Calculations on P-doped wurtzite AlN (8.33% anion substitution) (unstrained Al48P4N44 supercell) with DFT-PBEsol (remark: not checked against measurements) yield a cell length a of 3.174 Å and a unit-cell edge c of 5.076 Å. With DFT-PBEsol, we obtain for rock salt AlN with Zn on 25% of the cation sites and Si on 25% of the cation sites (stress-free, one quasi-random Al24Zn12Si12N48 cell) (remark: not checked against measurements) a cell length a of 4.077 Å. Calculations on substitutional P at the Mo site 5.0 Å below the Si-terminated (112) surface of tetragonal MoSi2 with rev-vdW-DF2 (remark: this method missed its lab check on pure metals) yield a P-on-Mo defect formation energy E_f (chemical potentials: gas-phase PH3 − 3/2 H2 for P, elemental solid for Mo) of 4.10 eV. With r²SCAN+rVV10, we obtain for polar orthorhombic Hf0.75Zr0.25O2 (space group 29) with cation-site La at 12.5% and compensating O vacancies on 3.12% of the O sublattice (no applied stress, one SQS realization with cell contents Hf21Zr7La4O62) a cell volume divided by the number of cation sites of 34.68 Å3 and an average polar distortion amplitude per anion, measured from the fluorite positions of 0.229 Å.